Calculated properties

In the lab, Ir2 S3 (Pbcn) shows a density of 10.2 g/cm³ (orthorhombic, 298 K) and a cohesive energy of 5.06 eV per atom. We ran DFT-r2SCAN on Ir2 S3 in Pbcn and found that its ρ is 10.10 g/cm3 and its cohesion energy is 5.13 eV/atom.
When Ba1 Cu1 F1 Te1 in P4/nmm is calculated with DFT-r2SCAN, the ρ is 6.27 g/cm3, the energy above the lowest-energy combination of other phases is -19 meV per atom and the cohesion energy is 4.41 eV/atom.
We ran DFT-r2SCAN on Al1 Co6 Lu6 Ni16 in P3m1 and found that its enthalpy of formation is -0.25 eV/atom.
We ran DFT-r2SCAN on Ge1 Hf3 O8 in I-42m and found that its shear modulus is 54 GPa and its Young's modulus is 149 GPa.